We ran rev-vdW-DF2//r²SCAN+rVV10 on the etch step SOCl2(g) → Cl (on 1 Ti) + SOCl (on 1 O and 1 Ti) (SOCl2 breaking its S-Cl bond) on bare rutile TiO2(110) (1.15 nm² cell) (remark: not checked against measurements; sensitive to the slab's thickness) and found that its adsorption energy before reaction (negative if bound) is -0.84 eV and its reaction energy (from the separated reactants to the product) is -1.73 eV. When the reaction SiHCl3(g) → SiHCl2* + Cl* (dissociative adsorption; the two halves go to the two atoms of one dimer) at whichever two nearby dimer atoms give the lowest path (bare Ge and bare Ge) on clean Si(001)-(2×1) with a top layer of Ge (2.36 nm² cell) is calculated with rev-vdW-DF2//r²SCAN+rVV10 (remark: not checked against measurements), the adsorption energy before reaction (negative if bound) is -0.39 eV and the reaction energy (from the separated reactants to the product) is -1.47 eV. We ran rev-vdW-DF2//r²SCAN+rVV10 on the etch step *Ti + *NH2 + HCl(g) → *Ti-Cl + NH3(g) (HCl turning NH2 into NH3; once the site has reacted with 2 HCl) on bare TiN(100) (1.16 nm² cell) (remark: not checked against measurements; its electronic state is in doubt) and found that its adsorption energy before reaction (negative if bound) is -0.80 eV. When the reaction O-H* + Si(nPr)Cl3 → O-SiCl3* + C3H8 (first ligand exchange) on α-cristobalite SiO2(101) with 4.9 single Si-OH groups per nm² (1.63 nm² cell) is calculated with r²SCAN+rVV10 (remark: not checked against measurements), the adsorption energy before reaction (negative if bound) is -0.59 eV, the reaction energy (from the separated reactants to the separated products) is -1.27 eV, the reaction energy (from the separated reactants to the separated products, at the best site found) is -1.34 eV, the reaction energy (from the separated reactants to the adsorbed products, before desorption) is -1.59 eV and the desorption energy of the gaseous product is 0.32 eV. We ran r²SCAN+rVV10 on the etch step Cl(g) → Cl (on its neighbour Si), with the surface's Ge-Si (the named bond) parted (the first reaction of Cl• near the Ge-Si dimer bond of (*Si)2(*SiCl)GeCl; Ge in place of the reacting Si atom) on (2×1)-reconstructed Si(100) carrying one Cl on every dimer atom (1.18 nm² cell) (remark: not checked against measurements; without the halogen atom's spin-orbit coupling) and found that its adsorption energy before reaction (negative if bound) is -0.36 eV. When the etch step (*Ge)2(*GeCl)GeCl + HCl(g) → (*Ge)(*GeCl)GeCl2 + *GeH (HCl breaking the Ge-Ge back bond) on Ge(100)-(2×1), with one Cl on each dimer atom (1.28 nm² cell) is calculated with r²SCAN+rVV10 (remark: not checked against measurements), the adsorption energy before reaction (negative if bound) is -0.16 eV and the reaction energy (from the separated reactants to the product) is 0.32 eV. We ran RPBE//r²SCAN+rVV10 on the reaction RuCp2 → C10H9Ru* + H* (dissociative adsorption) on clean Ru(0001) (1.01 nm² cell) (remark: not checked against measurements) and found that its adsorption energy before reaction (negative if bound) is 0.64 eV and its reaction energy (from the separated reactants to the product) is 0.06 eV. When the reaction HCl(g) → Cl* + H* (dissociative adsorption) at the two atoms of one dimer (bare As and bare As) on clean GaAs(001)-β2(2×4) (the dimer is a top one, 2.55 nm² cell) is calculated with HSE06-D3(BJ)//r²SCAN+rVV10 (remark: not checked against measurements), the adsorption energy before reaction (negative if bound) is -0.37 eV and the reaction energy (from the separated reactants to the product) is 0.54 eV. When the etch step (*Si)3CH + HF(g) → (*Si)2CH2 + *SiF (HF breaking the C-Si back bond) on hydrogen-terminated 4H-SiC(000-1) with one C-H bond per top-layer C atom (0.98 nm² cell) is calculated with rev-vdW-DF2//r²SCAN+rVV10 (remark: not checked against measurements; on the hexagonally stacked one of this polytype's two terraces), the adsorption energy before reaction (negative if bound) is -0.16 eV. When the ligand transfer F* + Hhfac → hfac* + HF, which hands hfac to a top Hf atom (originally bonded to 5 F and 1 O) on F-covered amorphous HfO2 (6.7 F atoms/nm²) (1.19 nm² cell) is calculated with r²SCAN+rVV10 (remark: not checked against measurements; one patch of a glass that a learned potential made; the surface is metastable, as it has a lower form), the adsorption energy before reaction (negative if bound) is -1.42 eV, the reaction energy (from the separated reactants to the separated products) is -0.45 eV, the reaction energy (from the separated reactants to the adsorbed products, before desorption) is -0.44 eV, the desorption energy of the gaseous product is -0.01 eV and the reaction energy (from the separated reactants to the separated products, in the surface's lowest form found) is -0.56 eV. When the ligand transfer F* + AlCl(CH3)2 → Cl* + AlF(CH3)2, which hands Cl to a top Al atom (originally bonded to 6 F) on (01-12) surface of α-AlF3 at its hexacoordinate site (1.92 nm² cell) is calculated with r²SCAN+rVV10 (remark: not checked against measurements), the adsorption energy before reaction (negative if bound) is -2.34 eV, the reaction energy (from the separated reactants to the separated products) is 0.13 eV, the reaction energy (from the separated reactants to the adsorbed products, before desorption) is -2.74 eV and the desorption energy of the gaseous product is 2.87 eV. When the reaction SiH4(g) → SiH3* + H* (dissociative adsorption; SiH3 goes to the P atom and H to the Ga atom) at two bonded surface atoms (bare Ga and bare P) on clean (110)-oriented GaP surface (1.25 nm² cell) is calculated with HSE06-D3(BJ)//r²SCAN+rVV10 (remark: not checked against measurements), the adsorption energy before reaction (negative if bound) is -0.49 eV and the reaction energy (from the separated reactants to the product) is -1.08 eV. We ran ωB97M-V//r²SCAN+rVV10 on the reaction GaCl(g) + NH2* → NH(GaHCl)* (insertion in a surface bond) at a surface Ga atom on otherwise H-terminated GaN(0001) (H on three top atoms in four, a neighbouring Ga bears H, 1.05 nm² cell) (remark: not checked against measurements; the surface rearranged as it relaxed) and found that its adsorption energy before reaction (negative if bound) is -1.94 eV and its reaction energy (from the separated reactants to the product) is -0.67 eV. When the ligand transfer F* + Si(CH3)4 → CH3* + SiF(CH3)3, which hands CH3 to a top Zr atom (originally bonded to 6 F) on (100) surface of β-ZrF4 (1.54 nm² cell) is calculated with rev-vdW-DF2//r²SCAN+rVV10 (remark: not checked against measurements), the adsorption energy before reaction (negative if bound) is -0.36 eV, the reaction energy (from the separated reactants to the separated products) is 0.80 eV, the reaction energy (from the separated reactants to the adsorbed products, before desorption) is 0.02 eV and the desorption energy of the gaseous product is 0.78 eV. We ran RPBE//r²SCAN+rVV10 on the reaction HfCl4 → HfCl3* + Cl* (dissociative adsorption) on bare Rh(111) (0.99 nm² cell) (remark: not checked against measurements; its electronic state is in doubt; r2SCAN+rVV10's magnetism here may be an artefact) and found that its adsorption energy before reaction (negative if bound) is -0.30 eV, its reaction energy (from the separated reactants to the product) is -0.06 eV and its reaction energy (from the separated reactants to the product, at the best site found) is -0.21 eV. When the reaction H2 → H* + H* (dissociative adsorption) on clean Co(0001) (0.84 nm² cell) is calculated with RPBE//r²SCAN+rVV10 (remark: not checked against measurements), the adsorption energy before reaction (negative if bound) is -0.02 eV and the reaction energy (from the separated reactants to the product) is -0.71 eV.